* La4Cu2O (space group I4/mmm), (100) surface, 9.8 Å film: HISS work function φ 2.42 eV
* MgScIr2Ga2, (11-20)-cut slab, t ≈ 9 Å, outermost Ga atoms replaced with In: r²SCAN work function φ 4.25 eV